| Compound | Symmetry | System | Theory | Average volume per atom [A^3/atom] |
|---|---|---|---|---|
| LaYNi2Au | Pmma | 2 + 2 superlattice | PBEsol | 19.5 |